DFT results

| compound | symmetry | theory | remark | energy of formation [eV/atom] |
|---|---|---|---|---|
| Hf1 Nb1 O8 V2 | P2/m | SCAN | doubtful: it includes the strain energy of another functional's geometry | -3.0 |
| N6 Ti1 W5 | P-31m | r2SCAN meta-GGA | - | -0.5 |